DFT results

Calculations on Tc3P in I-42m with DFT-r2SCAN yield a mass density of 9.95 g cm⁻³, an energy above the convex hull of competing phases of -25 meV atom⁻¹, an atomisation energy per atom of 5.92 eV/atom and an electronic density of states at the Fermi level N(EF) of 0.64 per eV per atom.
With DFT-r2SCAN, we obtain for PbHgF8 in No. 12 a net magnetization of 0.00 μB/atom.
With DFT-r2SCAN, we obtain for AgPS3 in C2/m a mass density of 3.50 g cm⁻³, an energy above the convex hull of competing phases of 6 meV atom⁻¹ and an atomisation energy per atom of 3.26 eV/atom.
With DFT-PBE, we obtain for Th2N2S in No. 164 a calculated bandgap energy of 1.41 eV.
Calculations on strontium ferrate(VI) in No. 141 with r2SCAN+U yield a mass density of 3.75 g cm⁻³ and an energy above the convex hull of competing phases of 217 meV atom⁻¹.
With DFT-PBE, we obtain for LiGd2AuO6 in No. 14 a formation energy from the elements of -2.05 eV/atom.
Calculations on MnZrCl6 in R3 with r2SCAN+U yield a largest site-resolved magnetic moment of 4.50 μ_B, a saturation magnetization of 0.26 T and an E(lowest non-FM order) − E(FM) of 0.0 meV per magnetic atom.
Calculations on LuMgScSe4 in No. 74 with DD-r2SCANH with spin-orbit coupling yield a calculated bandgap energy of 2.45 eV.
With r2SCAN+rVV10, we obtain for RbPtAuSe2 in No. 63 a mass density of 7.96 g cm⁻³ and an atomisation energy per atom of 3.86 eV/atom.
With the free ion's multiplets, we obtain for Eu2Ti2O7 in No. 12 a theoretical free-ion effective moment per f ion at 300 K of 3.1 μ_B.
With r2SCAN+rVV10, we obtain for Rb2PtAl2S5 in No. 44 a net magnetization of 0.00 μB/atom.
With r2SCAN+rVV10, we obtain for K2V2HCl5 in Amm2 a mass density of 2.64 g cm⁻³, an energy above the convex hull of competing phases of 55 meV atom⁻¹ and an atomisation energy per atom of 3.78 eV/atom.
Calculations on MgMnAl in No. 74 with DFT-r2SCAN yield a net magnetization of 0.00 μB/atom.
With PBEsol+DMFT at 600 K, paramagnetic, we obtain for dicalcium ruthenate in No. 64 a DMFT quasiparticle mass enhancement m*/mb of 2.8, an electronic specific heat coefficient γ per formula unit from dynamical mean-field theory of 46.8 mJ/(mol K²), a maximum instantaneous local moment along a single axis (DMFT) of 1.85 μ_B, a largest long-time local moment (z component, paramagnetic DMFT) of 1.2 μ_B and a gap in the paramagnetic DMFT spectral function of 0.0 eV.
Calculations on Ba3GaSb3 in No. 62 with r2SCAN+rVV10 yield a net magnetization of 0.00 μB/atom.
With DFT-r2SCAN, we obtain for LaPdSb2 in P4/nmm a mass density of 7.79 g cm⁻³, an energy above the convex hull of competing phases of 14 meV atom⁻¹, an atomisation energy per atom of 4.26 eV/atom and an electronic density of states at the Fermi level N(EF) of 0.72 per eV per atom.